DFT results

Crystal & Symmetry & Case & Method & Result \\
\hline
W2MoSi6 & No. 69 & neutral Si vacancy defect (next to 3 Mo, 5 Si and 2 W), 27-atom supercell & WC & DOS within ~0.4 eV of EF 0.346 states/eV per atom \\
Cu3HgC & R-3m & In substituting for Hg, 1 in 7 & DFT-PBE & DOS within ~0.4 eV of EF 0.305 states/eV per atom \\
TiMoS4 & R3m & - & DFT (LDA) & DOS within ~0.4 eV of EF 0.295 states/eV per atom \\
CoCuAl2 & P4/mmm & neutral Cu-on-Al antisite, 32-atom cell & PW91 & DOS within ~0.4 eV of EF 0.437 states/eV per atom; electron spin polarization in an energy window around EF 1.22 %; total magnetic moment per cell 3.247 Bohr magnetons; largest on-site spin moment 0.439 Bohr magnetons \\